With r²SCAN, we obtain for an ordered alloy with gold at a site fraction x = 1/16 on the tungsten sublattice of W (space group Im-3m) (charge-neutral W15Au cell with Pm-3m symmetry, uniaxial tensile loading along [100], all other stress components relaxed to zero) a transverse strain (perpendicular to the load and to [010], at 1% tensile strain) of -0.3 %, a transverse strain (perpendicular to the load and to [010], at 2.5% tensile strain) of -0.8 %, a transverse strain (perpendicular to the load and to [010], at 5% tensile strain) of -1.5 %, a transverse strain (perpendicular to the load and to [010], at 7.5% tensile strain) of -2.3 %, a transverse strain (perpendicular to the load and to [010], at 10% tensile strain) of -3.2 % and a transverse strain (perpendicular to the load and to [010], at 12.5% tensile strain) of -4.1 %.